DFT results

crystal & space group & case & method & remark & result \\
\hline
interstitially incorporated Sn in amorphous W$_{64}$B$_{20}$N$_{16}$ & - & starting positions at the largest voids, after relaxation, mean over sites & PBEsol on r²SCAN geometries & not checked against measurements; a learned potential made the glass; an estimate, as the glass settled further at some sites & solution energy (against bulk Sn) 1.57 eV \\
TiSi & Pnma & Re on Si's site, rich limits set by the pure elements or spontaneous vacancies, ignoring other compounds & optB86b-vdW on r²SCAN geometries & not checked against measurements & solution energy (Ti-rich, Re from bulk Re) 0.86 eV; solution energy (Si-rich, Re from bulk Re) 2.40 eV \\
Ta$_{5}$N$_{6}$ & P6$_{3}$/mcm, hexagonal & $\mathrm{Cd_{i}}$ & PBEsol on r²SCAN geometries & not checked against measurements & solution energy (against bulk Cd) 4.35 eV \\
interstitially incorporated Ru in amorphous Ge$_{2}$As$_{3}$Se$_{5}$ & - & net charge -1, Fermi energy at midgap, cell average over ground-state sites & DD-PBE0 on r²SCAN geometries & not checked against measurements; a learned potential made the glass; the guest binds to a flaw of the glass in some cells; the glass settled further in some cells & solution energy (against a free Ru atom) -5.79 eV \\